DFT results

Task: estimate the WC result for Ga₂InAlS₄Se₂ (space group P1, #1) (remark: doubtful: it includes the strain energy of another functional's geometry).
Answer: energy of mixing from InGaS2Se and AlGaS2Se in the Cm structure -2.215 meV/atom